TASK on r²SCAN+rVV10 geometries predicts that Mo-site-doped 2H-MoS2 (P63/mmc) with an atomic ratio Nb/(Mo + Nb) of 2% (3.7×10²⁰ cm⁻³) (layered crystal in bulk form, neutral dopant superlattice, r2SCAN+rVV10 cell parameters of the undoped host, SOC excluded) (remark: the same calculation in HSE06 missed its lab check; the band edge that is followed isn't the host's outermost in this method) has a computed band gap change of the undoped host at the same hole concentration in a jellium background of 0.003 eV.

RPBE ΔSCF on r²SCAN+rVV10 geometries gives a surface Ir atom (bonded to O and 9 Ir, and to In of the adsorbate; 1.2 Å below the adsorbate-free surface's top heavy atom; one of 3 alike) beside intact adsorbed InMe3 on Ir(111), with a quarter layer of O in fcc hollows (2×2) (coverage 0.98 per nm²) (remark: its lab check passed, but had no case like this; at best metastable, as a reacted form is lower) an Ir 4f7/2 binding energy (referenced to the Fermi level, calibrated to one measured line) of 60.70 eV and an Ir 4f7/2 chemical shift referenced to the substrate's own Ir 4f7/2 line of -0.11 eV.

PBE0-D3(BJ) on r²SCAN+rVV10 geometries gives the reaction Sn-O + HF → Sn-F + H-O of one molecule with one Sn-O bond in SnO2 in the amorphous state (single reaction site picked for a low TS: breaking bond 2.05 Å, first shell of attacked Sn 5 O, first shell of leaving O 3 Sn, angles to the bond at leaving atom 106° and 126°) (remark: a learned potential made the glass) a computed Γ-point band gap of the cell before the molecule is introduced of 3.08 eV.

HSE gives V_O–2H complex near the interface of a-HfO2 on a-InGaZn4O7 (1.0 Å into the a-HfO2 from interface 1) (remark: one site in one model; this method missed its lab check) an a_iso (67Zn, atom with the most spin, q = +1) of 308.1 MHz.

B2GP-PLYP-D3(BJ)//ωB97X-D3(BJ) predicts that the gas-phase dissociation SrCp → Sr + Cp (remark: not checked against measurements) has a bond cleavage energy at 0 K of 3.06 eV.

r²SCAN ΔSCF on r²SCAN+rVV10 geometries gives a surface Ru atom (bonded to 6 Al and 4 Ru, and to C and Ga of the adsorbate; 0.2 Å above the adsorbate-free surface's top heavy atom) beside intact adsorbed GaEt3 on bare (110) face of RuAl (at a coverage of 1.00/nm²) (remark: its lab check passed, but had no case like this; partly dissociated, with a bond stretched by over 18%; at best metastable, as a reacted form is lower) a Ru 3d5/2 chemical shift referenced to the substrate's own Ru 3d5/2 line of 0.27 eV, a Ru 3d5/2 core-level shift excluding final-state screening, relative to the same line of the substrate of 0.26 eV and a final-state relaxation term in BE(Ru 3d5/2) − BE(substrate Ru 3d5/2) of 0.01 eV.

a collision-limit estimate on ωB97M(2)//PBE0-D3(BJ) predicts that the gas-phase reaction Ta(nPr)Cl4 → TaCl4 + nPr (remark: not checked against measurements) has a log10 of the upper-bound first-order rate constant (s⁻¹) in the high-pressure limit at 200 °C of -4.7, a log10 of the upper-bound first-order rate constant (s⁻¹) in the high-pressure limit at 300 °C of -0.4 and a log10 of the upper-bound first-order rate constant (s⁻¹) in the high-pressure limit at 400 °C of 2.7.

transition-state theory on rev-vdW-DF2//r²SCAN+rVV10 predicts that the reaction RuCp2 → C10H9Ru* + H* (by C-H scission; RuCp2 = bis(cyclopentadienyl)ruthenium) at a full inhibitor layer of acetylacetone (enol) (bound by Hacac → C5H7O2* + ½ H2; 2.5 per nm²), less one molecule per cell, on bare Ru(0001) surface (1.57 nm² supercell, gas pressure 10 Pa) (remark: not checked against measurements; assumes that the H is carried off; with estimated vibrations) has a lg(r_net / s⁻¹) per site, competing pathways excluded, T = 150 °C of 3.8, a lg(r_net / s⁻¹) per site, competing pathways excluded, T = 250 °C of 3.1 and a lg(r_net / s⁻¹) per site, competing pathways excluded, T = 350 °C of 2.6.

LAK + Boltzmann transport with a constant mean free path predicts that AlB2-type titanium diboride [P6/mmm] (r2SCAN-relaxed structure) (remark: the same calculation in r2SCAN missed its lab check) has an apparent carrier concentration from the magnitude of the mean Hall coefficient at 295 K of 0.339 ×10²² cm⁻³ and a Hall mobility at 295 K normalized to a 1 nm mean free path of 8.43 cm²/(V s).

r²SCAN+rVV10 predicts that initially bare wurtzite ZnO(10-10), after adsorbing 17.9 H per nm² (1.34 nm² cell) (remark: a rebuilt layer, which a real surface needn't reach; from a provisional projection) has an average ICOHP of the intact O–Zn back bonds before surface modification (lifted surface O bonded to 1 added H) of -2.20 eV and an average ICOHP of the intact O–Zn back bonds after modification for a lifted surface O atom bonded to 1 added H of -2.12 eV.

PBE0-D3(BJ) predicts that gaseous [Ga(iPr)3]2 has a Ga-C bond length (central atom to ligand) of 1.988 Å, an IAO partial charge of the central Ga atom of 0.79 e, a Bader partial charge on the Ga centre of 1.27 e and a M–M distance, where M is the central atom of 4.195 Å.

r²SCAN predicts that an O atom (bonded to 4 In; 2.72 Å from the defect) at an O vacancy holding one H (charge -1; as H on metal; the missing O was bonded to 3 In; nearest metals In at 2.0 Å, In at 2.6 Å, In at 2.9 Å, Zn at 3.1 Å and In at 3.6 Å) in amorphous InGaZnO4 of low density (4.75 g/cm³) (remark: not checked against measurements; a learned potential made the glass; metals trap two of the electrons, and in HSE06 such forms are almost never as stable as charge +1; without the cell's charged background, about 0.2 eV higher per unit of positive charge; with the core hole its sign may differ) has an initial-state ΔBE(O 1s) vs. the O mean in the defect-free film of 0.51 eV and a defect-induced initial-state shift in the O 1s binding energy of the same atom of 0.40 eV.

r²SCAN predicts that Lu on Hf's site next to Si on Hf's site in monoclinic HfO2 [P21/c] (charge -1, C1 symmetry, local vibrational mode: the 2nd highest of 2, mainly a stretch of O-Si) (remark: its lab check passed, but had no case like this; may lie within the host's longitudinal optical band) has a harmonic vibrational frequency shift on substituting ³⁰Si for the defect's ²⁸Si of -6.5 1/cm and a Δω_harm (¹⁶O → ¹⁸O at an O site 1.66 Å from the defect Si) of -23.0 1/cm.

r²SCAN predicts that polar orthorhombic (Pca21) HfO2 with Zr on 50% of the cation sites (zero stress, one Hf16Zr16O64 SQS supercell, best unconstrained minimum-energy path found for switching 32 f.u.) (remark: not checked against measurements) has an energy barrier to polarisation reversal, ΔEb of 61.4 meV per formula unit.

GGA-PBEsol predicts that polar orthorhombic (space group No. 29) ZrO2 with Sc on 6.25% of cation sites, compensating V_O on 1.56% and uncompensated V_O on 3.12% of O sites (relaxed lattice parameters and positions (zero stress), one Zr30Sc2O61 SQS, no configurational averaging) (remark: not checked against measurements) has a Hill average of the bulk modulus, KH of 197 GPa and a Hill-averaged shear modulus of 93 GPa.

ωB97M-V//ωB97X-D3(BJ) gives the gas-phase dissociative electron attachment e⁻ + CI4 → CI3 + I⁻ (remark: not checked against measurements) a thermochemical threshold at 0 K of -1.38 eV.

RPBE//r²SCAN+rVV10 predicts that the removal of one surface atom as SiO(g) on O-modified H:Si0.5Ge0.5(100)-(2×1) (3.3 O adsorbed per nm², initially one H per dimer atom) (1.23 nm^2 surface supercell) (remark: not checked against measurements; a rebuilt layer, which a real surface needn't reach; an upper bound; one random arrangement of the alloy) has a ΔE_removal at the most favorable site found, with any ligands drawn from the surface of 2.88 eV.

scalar-relativistic LDA predicts that an isolated Kr⁰–Cd⁰ atom pair (lowest-energy spin-unrestricted solution found) (remark: unlike r2SCAN's) has an excess of α over β electrons at an interatomic distance of 0.45 Å of 2, an excess of α over β electrons at an interatomic distance of 0.6 Å of 0.00 and an excess of α over β electrons at an interatomic distance of 0.7 Å of 0.00.

PBEsol ΔSCF on HSE06 geometries predicts that an O atom (bonded to 2 Al at 1.69 to 1.73 Å with an angle of 120°; 3.4 Å from the defect's centre; 4.9 Å into the amorphous Al2O3 from the interface at the Ga face (0001) of Al0.25Ga0.75N) at an O vacancy (charge 0; 3.9 Å into the amorphous Al2O3 from the interface at the N face (000-1) of Al0.25Ga0.75N) in a stack of Al0.25Ga0.75N(0001)–Al2O3 interface structure (remark: atoms' shifts narrowly missed their lab check; one small model of the interface; the glass has partly ordered) has an O 1s binding energy shift with respect to the same atom without the defect of -0.03 eV, an O 1s chemical shift due to initial-state effects, relative to the same atom in the defect-free system of 0.03 eV and a final-state (screening) contribution to the O 1s binding energy shift relative to the same atom in the defect-free structure of -0.06 eV.

ωB97M-V/SMD//B3LYP-D4 with 12 explicit outer waters plus a DLPNO-CCSD(T) correction found without them predicts that the aqueous equilibrium [In(H2O)6]³⁺ + C3H6NO3⁻ ⇌ [In(C3H6NO3)(H2O)4]²⁺ + 2 H2O (ligand, in any protonation state: L-serinate) (remark: the same calculation in ωB97M-V/SMD missed its lab check; the method's mean absolute error on like measurements is 2.3 log units) has a log K for binding at 25 °C of 12.8.

B3LYP-D4/C-PCM predicts that the second transition state in the aqueous cleavage of the Si-O bond of Si(CH3)3-OSi(OH)3 (a cluster model of a silylated oxide or low-k film) by H2O2 (keeping its O-O bond) (3 further explicit waters, etchant at 1 mol/L, associative path; at this point: Si-O breaks and 2 H transfers) has a r(Si–O_leaving) of 1.943 Å and a magnitude of the imaginary vibrational frequency of 529 1/cm.

r²SCAN+rVV10 predicts that a surface Al atom (bonded to F and 3 O; 1.6 Å below the adsorbate-free surface's top heavy atom) beside intact adsorbed HCl on F-terminated amorphous Al2O3 (7.2 F nm⁻²) (at a coverage of 0.90/nm²) (remark: one small patch, and a learned potential made the glass; the surface is metastable, as it has a lower form; a bond of the surface opens) has an interatomic distance between bonded Al and F atoms of 1.65 Å, a minimum bond distance r_min(Al–O) of 1.76 Å and a maximum bond distance r_max(Al–O) of 1.86 Å.

r²SCAN+rVV10 predicts that polar orthorhombic Hf0.5Zr0.5O2 whose cation sites are 6.25% La and 6.25% Y, with 3.12% of the O sites vacant to compensate (relaxed lattice parameters and positions (zero stress), one Hf14Zr14La2Y2O62 SQS, no configurational averaging) has an effective coordination number of lanthanum of 7.1, an average bond distance of La to its bonded neighbors of 2.414 Å, an effective coordination number of hafnium of 6.5, an average bond distance of Hf to its bonded neighbors of 2.124 Å, an effective coordination number of zirconium of 6.6 and an average bond distance of Zr to its bonded neighbors of 2.145 Å.

HSE predicts that Ca on Ti's site in rutile TiO2 [P42/mnm] (remark: a further charge may be stable) has a maximum stable charge state, q_max of 0.00 e and a lowest stable net charge of -2 e.

HSE06 + a hydrogenic model with r²SCAN's band mass gives a Na interstitial defect (Na_i) in indium antimonide-I (remark: an unsure finite-size correction; a lower state may be missing; spin-orbit coupling matters here, and is left out; this method missed its lab check) a transition level ε(+/0) measured from the VBM of 0.36 eV and a donor ionization energy (+/0) of 0.00 eV.

r²SCAN predicts that zb-GaN:B with B on 12.5% of cation sites (relaxed lattice parameters and positions (zero stress), one Ga42B6N48 SQS, no configurational averaging) (remark: not checked against measurements) has a unit-cell edge length a of 4.389 Å.

harmonic transition-state theory on rev-vdW-DF2 predicts that CCHCHCHCC* → CCCHCHCC* + H* on Al/Ni-terminated NiAl(110) (remark: this method missed its lab check on barriers) has a log10 of the rate constant of the forward reaction in s⁻¹ at 200 °C of 3.9, a log10 of the rate constant of the forward reaction in s⁻¹ at 300 °C of 5.5, a log10 of the rate constant of the forward reaction in s⁻¹ at 400 °C of 6.7 and a log10 of the reverse rate constant in s⁻¹ at 300 °C, per site at unit coverages of 5.3.

PBEsol ΔSCF on r²SCAN+rVV10 geometries predicts that an N atom (in N2, which has no bond to the surface; bonded to N; one of 2 alike) of reacted N2O (split into N2 (with no bond to the surface) and O (on Si)) on Si(100)-(2×1), with one OH and one H on each dimer, and every OH on the same side of the row (coverage 0.85 per nm²) (remark: not checked against measurements; other products may be lower; less sure, as electrons probably drifted into a level that the hole pulls down; a charge-transfer final state, so the main line may lie higher) has a N 1s binding energy shift relative to N bonded to N in gas-phase N2O of -2.84 eV.

r²SCAN-D4//ωB97X-D3(BJ) predicts that the oxidative addition IrCl3(g) + SiH4(g) → IrH(SiH3)Cl3(g) (remark: the same calculation in ωB97M-V missed its lab check on activation energies; spin-contaminated; a lower saddle may exist; strong spin-orbit coupling is left out) has a H(TS) − ΣH(isolated starting reactants) at 298 K for step 1 of 2 on the singlet path of 20.0 kJ/mol.

r²SCAN + T-matrix and Boltzmann transport gives vanadium incorporated on the Si sublattice in beta-silicon nitride [P63/m] (1 × 10^20 defects per cm^3, each with charge -1 and 2 unpaired electrons, no phonon scattering by free carriers) (remark: this method missed its lab check on dopants that give free carriers; the defect's scattering is probably a little low; leaves out scattering by the defect's spin or reorientation; this method makes the pure crystal's conductivity far too high) an in-plane (⊥ c) lattice thermal conductivity at 300 K of 66.4 W/(m K) and a c-axis lattice thermal conductivity κL at 300 K of 120 W/(m K).

ωB97M-V//ωB97X-D3(BJ) gives the gas-phase protolysis Cu(Me-amd) + HI → CuI + HMe-amd (HMe-amd: N,N'-dimethylacetamidine, Me-amd: N,N'-dimethylacetamidinate) (remark: this method missed its lab check on transition metals' reaction enthalpies) a H(products) − H(reactants) at 298 K of -119.0 kJ/mol, a reaction Gibbs energy ΔrG at 100 °C and 1 bar of -124.1 kJ/mol, a reaction Gibbs energy ΔrG at 200 °C and 1 bar of -125.7 kJ/mol, a reaction Gibbs energy ΔrG at 300 °C and 1 bar of -127.3 kJ/mol and a reaction Gibbs energy ΔrG at 400 °C and 1 bar of -128.8 kJ/mol.

rev-vdW-DF2 gives Ta(CH2) on the Al-terminated (110) surface of Al3Ta a shortest Ta_ads–Ta_surf distance of 2.59 Å, a nearest-neighbour Ta_ads–Al_surf distance of 2.68 Å, a nearest-neighbour C_ads–Al_surf distance of 2.19 Å, a Ta–C bond length in the adsorbate of 2.04 Å and a longest C-H bond length in the adsorbate of 1.12 Å.